| Crystal | Space group | Case | Method | Remark | Result |
|---|---|---|---|---|---|
| B4N3P | Cm | - | PBEsol on HSE06 bands+SOC | - | electron mobility at 300 K (mean over directions) 543.0 cm²/(V s); hole mobility at 300 K (mean over directions) 391.0 cm²/(V s) |
| AlPS4 | I-4 | (001)-plane biaxial strain: +1% | r2SCAN | - | strain normal to the (001) plane -1.064 % |
| HfSn2Te6 | P-3m1 | - | rev-vdW-DF2 | - | lowest optical phonon at the zone centre (negative if imaginary) 14.32 cm⁻¹ |
| ZnIn2SnP4 | I-42m | - | PBEsol | without LO-TO splitting | highest zone-center phonon 348 cm-1 |
| TiIrRhPb | I-4m2 | - | r2SCAN | - | formation energy -0.41 eV/atom |
| CdSnS2 | C2/m | (001)-plane biaxial strain: +2.4% | r²SCAN+SOC | - | energy relative to the unstrained cell 8.825 meV/atom; mean in-plane stress, positive in tension 2.539 GPa |
| LaFeF6 | Fm-3m | - | PBEsol | - | formation energy -3.08 eV/atom |
| YKSe2 | P-3m1 | - | PBEsol | - | formation energy -1.74 eV/atom |